First-principles data

DFT (PBEsol) gives a (100) film of Rh3 Sn4 (about 12 Å thick, with Co for the outermost Rh) a net spin moment of 0.10 Bohr magnetons per atom.
DFT (PBEsol) predicts that CeZn2Al2 [I4/mmm] has a net spin moment of 0.13 Bohr magnetons per atom.
HSE06+D3(BJ) predicts that Fe2 Te1 [No. 164] has a net spin moment of 1.99 Bohr magnetons per atom.
DFT (r2SCAN) predicts that Ni7 Pd3 [No. 12] has a net spin moment of 0.67 Bohr magnetons per atom.
DFT (r2SCAN) gives the (11$\bar{2}$0) facet of Fe4 Ni3 Pt1 [No. 160] (6.4 Å film) (remark: doubtful: the cells may differ in a second way, such as a distortion that only some of them made, so their differences needn't come from the stated change) a net spin moment of 1.85 Bohr magnetons per atom.
DFT-LDA gives KMnTe2 [I-4m2] a net spin moment of 1.00 Bohr magnetons per atom.
DFT (PBEsol) gives Co5 Fe6 Ni1 [No. 164] a net spin moment of 2.14 Bohr magnetons per atom.
N12 gives Mn1 Pd4 [No. 87] (remark: not the ground state) a net spin moment of 0.98 Bohr magnetons per atom.